Task: estimate the r2SCAN+U result for Na$_4$CoO$_4$ (P$\bar{1}$).
Answer: ΔH$_f$ -1.5 eV/atom

Q: What does DFT-r2SCAN give for Mg$_2$TaN$_3$ (C2/c)?
A: The Ta–N nearest-neighbor distance is 1.92 Å and the Mg–N nearest-neighbor distance is 2.10 Å.

Task: estimate the r2SCAN + spin-orbit coupling result for CuBeGaSe$_3$ (Cm) (remark: The undoped crystal's own electrons and holes change the coefficient by 10 μV/K or more up to 10¹⁸ per cm³ at 900 K, and the second set's often at heavier doping and lower temperature too. Those values hang on the gap, and on giving electrons and holes the same relaxation time. r2SCAN usually makes a gap too narrow. HSE06 gives these bands a gap of 1.78 eV).
Answer: Seebeck coefficient along the maximum-conductivity direction at zero doping and T = 600 K -234 μV/K, Seebeck coefficient along the maximum-conductivity direction at zero doping and T = 900 K -175 μV/K, intrinsic Seebeck coefficient along the second most conductive axis at 600 K -732 μV/K, intrinsic Seebeck coefficient along the second most conductive axis at 900 K -524 μV/K, thermopower S at 600 K (undoped, direction of third-highest electrical conductivity) -868 μV/K and thermopower S at 900 K (undoped, direction of third-highest electrical conductivity) -616 μV/K

Task: estimate the r2SCAN + spin-orbit coupling result for HoCuGe (P6$_3$/mmc) (remark: The undoped crystal's own electrons and holes change the coefficient by 10 μV/K or more up to 10²¹ per cm³ at 300 K, up to 10²¹ at 600 K and up to 10²¹ at 900 K, and the second set's often at heavier doping and lower temperature too. Those values, of which some even have their sign reversed, hang on the overlap, and on giving electrons and holes the same relaxation time. r2SCAN can close a real gap. In the DFT code and without spin-orbit coupling, HSE06 gives these bands no gap).
Answer: intrinsic carrier conc. (T = 300 K) 1e+21 cm^-3, intrinsic carrier conc. (T = 600 K) 1.1e+21 cm^-3 and intrinsic carrier conc. (T = 900 K) 1.2e+21 cm^-3

Q: What does DFT-r2SCAN give for HfZrC$_2$ (P4/mmm) (T = 600 K) (remark: metallic, and in good metals electrons carry most of the heat; by r2SCAN, their part is 44 W/(m K) at 300 K; the lattice part leaves out scattering by electrons, so may be too high)?
A: The lattice thermal conductivity (k$_L$) is 18 W/(m K), the isotopically pure lattice thermal conductivity is 20 W/(m K), the lattice thermal conductivity at a grain size of 100 nm is 13 W/(m K), the phonon thermal diffusivity is 6.1 mm²/s, the constant-volume volumetric heat capacity ρc_v is 3.00 MJ/(m³ K) and the heat-capacity-weighted mean anharmonic linewidth relative to frequency (%) is 1.4.

Q: What does DFT-r2SCAN give for YNbRh2Bi2 (Pmn21)?
A: The electronic part of the relative permittivity (ε$_{el}$) is 19.3, the ε$_0$ − ε$_∞$ is 6.79, the RI is 4.39, the birefringence Δn is 0.056, the electronic zero-frequency reflectivity R(0) is 0.395 and the electronic polarisability is 27.5 Å³ per formula unit.

Task: estimate the DFT-r2SCAN result for LaMgAuP2 (P3m1).
Answer: highest LO frequency of the IR-active modes 356 cm^-1

Q: What does DFT-r2SCAN give for In$_2$Ga$_4$O$_9$ (P$\bar{3}$c1)?
A: The Ga–O nearest-neighbor distance is 1.94 Å and the In–O nearest-neighbor distance is 2.09 Å.

Q: What does DFT-r2SCAN give for SrMgNiH$_4$ (P2$_1$3)?
A: The maximum thickness-shear-mode (TSM) coupling coefficient k² is 0.6 %, the maximum e$_{31}$,f of a clamped film is 0.19 C/m² and the max. energy harvesting FoM is 0.23 GPa.

Q: What does r2SCAN + spin-orbit coupling give for positive charge carriers (holes) in marcasite-type RuSb$_2$ (remark: The undoped crystal's own electrons and holes change the coefficient by 10 μV/K or more up to 10¹⁸ per cm³ at 300 K, up to 10²⁰ at 600 K and up to 10²⁰ at 900 K, and the second set's often at heavier doping and lower temperature too. Those values hang on the gap, and on giving electrons and holes the same relaxation time. HSE06 gives these bands a gap of 0.52 eV)?
A: The maximum S²σ/τ at 300 K is 24 ×10¹⁰ W/(m K² s), the maximum S²σ/τ at 600 K is 74 ×10¹⁰ W/(m K² s) and the maximum S²σ/τ at 900 K is 110 ×10¹⁰ W/(m K² s).

Task: estimate the DFT-r2SCAN result for Tl$_2$MoO$_4$ (C2).
Answer: ΔH$_f$ -1.7 eV/atom

Task: estimate the DFT-r2SCAN result for Ba$_3$Sn$_2$O$_7$ (I4/mmm) (T = 300 K).
Answer: lattice thermal conductivity κ$_L$ of an individual 100 nm crystallite along the a axis 4.4 W/(m K), lattice thermal conductivity along the b axis within a single 100 nm grain 4.4 W/(m K) and c-axis lattice thermal conductivity of a single 100 nm grain 1.8 W/(m K)

Task: estimate the DFT-r2SCAN result for gallosilicate sodalite Na$_4$Ga$_3$Si$_3$O$_{12}$Cl.
Answer: largest longitudinal piezoelectric stress constant 0.23 C/m², maximum longitudinal piezoelectric coefficient d$_{33}$* 3.8 pC/N, max. piezo charge constant d (shear mode) 6.6 pC/N, magnitude of the piezoelectric charge constant under hydrostatic pressure 0.0 pC/N, maximum longitudinal g coefficient 80.7 mV m/N and maximum piezoelectric coupling k² for the thickness mode 1.1 %

Task: estimate the DFT-PBEsol result for D03 Fe$_3$Al.
Answer: current-weighted carrier mean free path ℓ (300 K) 10 nm and transport spin polarization P (majority minus minority) 51 %

Q: What does r2SCAN+U give for CeH2CP2O6 (C2/m) (300 K)?
A: The lattice thermal conductivity κ$_L$ of an individual 100 nm crystallite along the a axis is 2.6 W/(m K), the lattice thermal conductivity along the b axis within a single 100 nm grain is 2.9 W/(m K) and the c-axis lattice thermal conductivity of a single 100 nm grain is 3.2 W/(m K).

Q: What does r2SCAN+rVV10 give for GeSi2Se6 (C2/c)?
A: The root-mean-square displacement of Ge along one axis at 0 K is 0.043 Å, the root-mean-square displacement of Si along one axis at 0 K is 0.050 Å and the root-mean-square displacement of Se along one axis at 0 K is 0.048 Å.